Calculated properties

PBE predicts that ordered Ga0.5Al0.5N [P3m1] (remark: doubtful: it includes the strain energy of another functional's geometry) has an E_form of -0.84 eV atom⁻¹. r2SCAN+D4 gives ordered Cd0.5Zn0.5Se [P3m1] (remark: doubtful: it includes the strain energy of another functional's geometry) an E_form of -0.75 eV atom⁻¹. PET-OMAD-S (machine-learned potential) gives Li2CdSnS4 [Pmn21] an E_form of -0.87 eV atom⁻¹. WC predicts that TiNb2TaO8 [Pm] (remark: doubtful: it includes the strain energy of another functional's geometry) has an E_form of -2.75 eV atom⁻¹. MACE-MPA-0 (machine-learned potential) predicts that a sheet of Mo3WSe2Te6 has an E_form of -0.29 eV atom⁻¹. PBE gives GaAlSeS2 [Cm] (remark: doubtful: it includes the strain energy of another functional's geometry) an E_form of -0.74 eV atom⁻¹. PBEsol predicts that MoSi2-type Ti2Zn has an E_form of -0.17 eV atom⁻¹. PBE gives BaSeS [Cc] an E_form of -1.42 eV atom⁻¹. rSCAN predicts that CdSeO4 [Cmcm] (remark: doubtful: it includes the strain energy of another functional's geometry) has an E_form of -1.00 eV atom⁻¹. Experiment gives CdSeO4 (phase not stated) a formation enthalpy of -633 kJ/mol (single crystal, 298 K). LDA gives a nanosheet of vanadium tin sulfide (VSnS4) [P2/m] (1 layer) an E_form of -0.62 eV atom⁻¹. PBE gives ordered Sc0.8In0.2N [I4/m] an E_form of -1.44 eV atom⁻¹. r2SCAN+D3(BJ) predicts that lead tin iodide (Pb3SnI8) [P2/m] (remark: doubtful: it includes the strain energy of another functional's geometry) has an E_form of -0.95 eV atom⁻¹. PBE predicts that lithium iron nitride (LiFeN) [P6_3mc] (remark: doubtful: it includes the strain energy of another functional's geometry) has an E_form of -0.23 eV atom⁻¹. PBEsol gives HfSnSe2S2 [P1] an E_form of -0.80 eV atom⁻¹. LDA predicts that tantalum tin sulfide (TaSnS4) [P2/m] (remark: doubtful: it includes the strain energy of another functional's geometry) has an E_form of -0.80 eV atom⁻¹. LDA gives a nanosheet of tin platinum selenide (SnPtSe4) [C2/m] (1 layer) (remark: doubtful: it includes the strain energy of another functional's geometry) an E_form of -0.30 eV atom⁻¹.